Computed values

Task: estimate the r2SCAN result for Cu3Au-type Ni₃Pt (+1.2% [110]/[001] shear strain).
Answer: net moment 0.70 μB per atom
Experimentally, unstrained Ni3Pt (Cu3Au type (L1_2), ordered, Pm-3m) has a saturation moment per atom of 0.38 μB (annealed, ordered; extrapolated to 0 K).

Task: estimate the r2SCAN result for Sr2PbB3P3O15 (C2) (+2% uniaxial strain along [100]).
Answer: longest distance from B to its first shell of neighbours 1.523 Å and mean transverse strain -0.455 %

Q: What does PBEsol give for Ni₅Ir intermetallic (P4/mmm, No. 123)?
A: The energy of formation is 0.05 eV per atom.

Task: estimate the rev-vdW-DF2 result for O₅PdS₂ (C2/c, No. 15) (+2.4% equibiaxial strain in (010), other strain components zero).
Answer: mean distance to the nearest neighbour 1.605 Å, shortest distance from S to its first shell of neighbours 1.517 Å and longest distance from S to its first shell of neighbours 1.702 Å

Q: What does PBEsol give for NbZn₂Tl intermetallic (P4/mmm, No. 123)?
A: The density of states within about 0.2 eV of the Fermi level is 0.255 states/eV per atom, the mean Fermi velocity is 6.340 10⁵ m/s, the shear modulus (Hill average) is 66.73 GPa, the Young's modulus (Hill average) is 169.9 GPa, the elastic constant C11 is 202.8 GPa and the elastic constant C12 is 104.5 GPa.

Q: What does PET-OMat-S (machine-learned potential) give for TiNi₄Si₅ (titanium nickel silicide) (P4/mmm, No. 123)?
A: The energy of formation is -0.33 eV per atom.

Task: estimate the PBEsol result for KBiRu₂O₆ (potassium bismuth ruthenium oxide) (P4/mmm, No. 123).
Answer: energy of formation -1.19 eV per atom

Q: What does PBEsol give for ScHfBi (P4/nmm)?
A: The energy of formation is -0.46 eV per atom.

Q: What does PBE0 give for ordered Hg₀.₂Mg₀.₈S (I-4, No. 82)?
A: The onset of strong absorption (10 per μm) is 4.622 eV, the reflectance at 589 nm is 12.46 %, the refractive index at 589 nm is 2.091, the extinction coefficient at 589 nm is 0.000, the refractive index at 193 nm is 2.368 and the extinction coefficient at 193 nm is 0.207.

Task: estimate the PBEsol result for TiMnFePt intermetallic (F-43m, No. 216).
Answer: Poisson's ratio (Hill average) 0.364, longitudinal speed of sound in a polycrystal 5.037 km/s, transverse speed of sound in a polycrystal 2.328 km/s and elastic Debye temperature 328.6 K

Q: What does mTASK give for CKN (Cc, No. 9) (pressure: 2 GPa)?
A: The median energy of the optical transitions is 14.55 eV.

Q: What does LDA give for Sr4Hf3O10 (I4/mmm) (remark: doubtful: it includes the strain energy of another functional's geometry)?
A: The energy of formation is -3.78 eV per atom.

Q: What does PET-OMat-S (machine-learned potential) give for ordered Hf₂PdAs₀.₇₅P₀.₂₅ (Cm, No. 8)?
A: The lowest optical phonon at the zone centre (negative if imaginary) is 56.49 cm⁻¹.

Q: What does BLYP give for Ag₁₂In₃Bi intermetallic (Im-3m, No. 229) (ε = -3.6% along [001], all other strain components zero) (remark: doubtful: the k-mesh, or the interpolation on it, may be too coarse)?
A: The density of states within about 0.4 eV of the Fermi level is 0.297 states/eV per atom.

Q: What does mBEEF give for Sr2PtAuIn12 (I4/mmm)?
A: The calculated band gap is 0.00 eV.

Task: estimate the PET-OMat-S (machine-learned potential) result for Pb₂AlNbO₆ (lead aluminum niobium oxide) (Fm-3m, No. 225).
Answer: bulk modulus 167 GPa

Task: estimate the PBEsol result for ordered Rb₀.₅Cs₂.₅As (P3m1, No. 156) (remark: without LO-TO splitting).
Answer: top optical phonon 93 cm⁻¹

Task: estimate the rVV10 result for C₁₀H₁₂N₂ (Cc, No. 9) (pressure: 1 GPa) (remark: doubtful: the cell isn't fully relaxed; without LO-TO splitting).
Answer: top optical phonon 3113 cm⁻¹

Task: estimate the PBEsol+DMFT result for Ca₂FeRh₃ intermetallic (R-3m, No. 166) (remark: not the ground state).
Answer: largest lasting moment of a d shell in the paramagnet 2.411 μB and largest instantaneous moment of a d shell 2.673 μB

Task: estimate the PBEsol result for Mg3Y3Hg3TlIn2 (Imm2).
Answer: volume 23.1 Å³ per atom

Q: What does AM05 give for Sc5Sb4Se (I4/m)?
A: The energy of formation is -1.09 eV per atom.

Task: estimate the PBEsol result for Sc₂CdGa₂ intermetallic (P4/mbm, No. 127).
Answer: elastic constant C33 90.21 GPa, elastic constant C44 78.92 GPa, Poisson's ratio (Hill average) 0.285, longitudinal speed of sound in a polycrystal 4.827 km/s, transverse speed of sound in a polycrystal 2.646 km/s and elastic Debye temperature 328.9 K

Q: What does PBEsol give for MoNi₇ intermetallic (Fm-3m, No. 225)?
A: The density of states within about 0.2 eV of the Fermi level is 1.294 states/eV per atom, the spin polarisation near the Fermi level is -25.78 % and the largest spin moment on one atom is 0.661 μB.

Task: estimate the r2SCAN result for FeIrSe3 (Cmc21).
Answer: density of states within about 0.2 eV of the Fermi level 0.356 states/eV per atom